hybrid DFT (HSE06) gives Sb2OF4 (space group Cm) a computed min. direct gap of 5.92 eV.

hybrid DFT (HSE06) predicts that K₂(NO₃)(N₃) (space group Amm2) has a computed min. direct gap of 3.48 eV.

hybrid DFT (HSE06) predicts that K₂TiO₃ (space group Pna2₁) has a computed min. direct gap of 5.69 eV.

hybrid DFT (HSE06) gives isokite (CaMg(PO₄)F) a computed min. direct gap of 7.69 eV.